GeSi2 (space group I-4m2, #119) (ε_[001] = -2.4%, uniaxial) was studied in DFT (PBEsol), where its ΔE vs. the undeformed cell equals 4.097 meV per atom and its uniaxial stress σ (positive in tension) equals -2.550 GPa.

Within TASK, MgCdZnS3 (space group P1, #1) (at the lattice parameters of MgCdZnSe3) is found to have a calculated min. direct gap of 3.382 eV.

Ca4SeSF4 (space group C2/m, #12) was studied in r2SCAN meta-GGA, where its atomic volume equals 17.8 Å³/atom.

Within HSE06 hybrid DFT, ordered GaP0.2As0.8 (space group I-4m2, #119) (-0.8% (001) biaxial strain) is found to have an a-axis lattice constant of 3.955 Å, a c-axis length of 28.39 Å, a volumetric mass density of 5.081 g cm⁻³, a mean distance to the closest neighbouring atom of 2.428 Å, a distance from gallium to the closest atom in its first coordination shell of 2.389 Å and a maximum distance from Ga to its first-shell neighbors of 2.446 Å.

VPdNi (space group P-6m2, #187) was studied in optB86b-vdW, where its atomic volume equals 12.8 Å³/atom.

CdAlBiS (space group R3m, #160) was studied in HSE06 hybrid DFT, where its calculated energy band gap equals 0.22 eV.

Within vdW-DF, Ta4VC2N3 (space group P3m1) is found to have an average DOS within approximately ±0.2 eV of the Fermi level of 0.516 states/eV per atom.

Within SCAN, FeAuNi (space group I4mm, #107) (remark: doubtful: it includes the strain energy of another functional's geometry) is found to have a ΔH_f of -0.02 eV/atom.

CaBi (space group P63/mmc, #194) (-0.8% (0001) biaxial strain) was studied in r2SCAN meta-GGA, where its lattice strain perpendicular to the (0001) planes equals 0.205 %.

Within rVV10, GaBrI2 (space group C2/m, #12) (under 1.5 GPa pressure) is found to have a frequency of the lowest Γ-point optical mode (negative values denote imaginary frequencies) of 29.03 cm-1.

Within PBEsol+D4, rock-salt magnesium selenide (space group Fm-3m, #225) is found to have a relative energy vs. the wurtzite polymorph of -81.05 meV per atom.

Ag4Al (space group Immm, #71) (under 15 GPa pressure) was studied in WC, where its average DOS within approximately ±0.2 eV of the Fermi level equals 0.228 states/eV per atom.

B3As2Sb (space group I-4m2, #119) (-1% (001) biaxial strain) was studied in r2SCAN meta-GGA, where its a-axis lattice constant equals 3.460 Å, its c-axis length equals 14.95 Å, its volumetric mass density equals 5.642 g cm⁻³, its mean distance to the closest neighbouring atom equals 2.110 Å, its distance from arsenic to the closest atom in its first coordination shell equals 2.086 Å and its maximum distance from As to its first-shell neighbors equals 2.097 Å.

ScRh3B2 (space group P6/mmm) (+3% shear strain between [0001] and [1-100]) was studied in HSE06 hybrid DFT, where its average DOS within approximately ±0.2 eV of the Fermi level equals 0.284 states/eV per atom, its ΔE vs. the undeformed cell equals 4.432 meV per atom and its shear stress τ equals 3.814 GPa.

Mg2Cd3Te5 (space group I-4m2) (+1.6% uniaxial strain along [100]) was studied in DFT (PBEsol), where its ΔE vs. the undeformed cell equals 0.990 meV per atom and its uniaxial stress σ (positive in tension) equals 0.585 GPa.

Within MACE-MPA-0 (machine-learned potential), TaPd5 (space group C2/m, #12) (remark: without LO-TO splitting) is found to have a highest Γ-point phonon frequency of 197 cm-1.